KAuHgS2 (P-1), neutral S vacancy (site 1 of 2), 30-atom cell; HSE06; calculated largest gap near EF 2.192 eV; calculated energy gap between occupied and unoccupied states 2.192 eV
CsAuF6 (R-3m, no. 166), (11-20) surface, 8.1 Å film; r2SCAN; surface energy per unit area 0.09 J/m²
WMo2VTe8 (Pmm2, no. 25); rVV10; unit-cell parameter a 3.607 Å; unit-cell edge length b 14.06 Å; c-axis lattice parameter 6.276 Å
CaAl4O7 (C2/c, no. 15), C incorporated on the O sublattice (site 1 of 4), 1 in 28; r2SCAN+D3(BJ); total magnetization of the cell 2 Bohr magnetons; largest local magnetic moment (spin contribution) 1.038 Bohr magnetons
BaMg4GeSi2 (P4/mmm), neutral Mg-on-Si antisite, 32-atom cell, from the pure elements; PBEsol; formation enthalpy 1.59 eV
CrPd3Cu3 (P6_3/m, no. 176); HSE06 (remark: not the ground state); DOS within ~0.4 eV of EF 0.368 states/eV per atom; spin polarization ratio near the Fermi energy 31.79 %; largest local magnetic moment (spin contribution) 3.727 Bohr magnetons
Ni3Cu2Ga (P-3m1, no. 164), Pt incorporated on the Cu sublattice, 1 in 12; HSE06; DOS within ~0.4 eV of EF 0.284 states/eV per atom
La2CuZn4Al3 (P-4m2), neutral Al-on-La antisite, 30-atom cell, from the pure elements; PBEsol; formation enthalpy 3.21 eV
Pd8GaTe2 (P-1, no. 2), (0 1 0) surface, 12.0 Å film; rev-vdW-DF2; electron work function 4.62 eV
BaV2F6 (P-31m, no. 162), (11-20) surface, 8.3 Å film; r2SCAN (remark: not the ground state); EA 2.14 eV
In2GaTeSe2, neutral vacant Ga site (next to 1 In and 3 Te) in a sheet, 36-atom cell; r2SCAN+rVV10; total magnetization of the cell 1 Bohr magnetons; largest local magnetic moment (spin contribution) 0.289 Bohr magnetons
Fe3Co2Ni7 (C2, no. 5), (0 0 1) surface, 12.1 Å film; PBEsol; net magnetic moment μ 1.32 Bohr magnetons per atom
Ti2Pt2Pd (P4/mbm, no. 127), (1 0 0) surface, 10.9 Å film; rMS-RPBEl; DOS within ~0.2 eV of EF 0.917 states/eV per atom
TiTaCo4Pt2 (Pmm2), neutral Co-on-Pt antisite (next to 6 Co, 2 Pt and 4 Ta), 32-atom cell, from the pure elements; r2SCAN+rVV10 (remark: doubtful); formation enthalpy 0.74 eV
EuCr2As2 (Immm, no. 71), Ni incorporated on the Cr sublattice, 1 in 16; PET-OMat-S (machine-learned potential); substitution energy E_sub -0.79 eV
Li4ZnN2 (R-3m, no. 166), (11-20) surface, 9.0 Å film; rSCAN (remark: doubtful: it includes the strain energy of another functional's geometry); surface energy per unit area 0.88 J/m²
Eu2PBr (R-3m, no. 166), (10-10) surface, 6.1 Å film; PBEsol; electron work function 2.95 eV
ZrAuGa (Pnma, no. 62), (0 1 0) surface, 8.0 Å film; HISS (remark: doubtful: it includes the strain energy of another functional's geometry); surface energy per unit area 2.07 J/m²
RbHS (R3m, no. 160), (11-20) surface, 12.9 Å film; PBEsol (remark: doubtful: this method may have relaxed the cell to another structure than the given one); EA 1.63 eV
In2Ga2As3Sb (Fmm2, no. 42), Sn incorporated on the Sb sublattice, 1 in 4; HSE06; substitution energy E_sub 1.31 eV
Cs5HF4 (I4/m, no. 87), (1 1 0) surface, 20.1 Å film; r2SCAN+D3(BJ)-ATM+SOC (remark: doubtful: it includes the strain energy of another functional's geometry); surface energy per unit area 0.28 J/m²
W2Pt4Ni3, (100) film, about 8 Å thick (on the ordered crystal's own axes); PBEsol; electron work function 4.39 eV
NdIr2Ge2 (P4/nmm, no. 129), (1 0 0) surface, 4.2 Å film; r2SCAN; electron work function 4.08 eV
SrP (P-62m, no. 189), Si incorporated on the P sublattice (site 1 of 2), 1 in 18; r2SCAN+D4; total magnetization of the cell 0.996 Bohr magnetons; largest local magnetic moment (spin contribution) 0.164 Bohr magnetons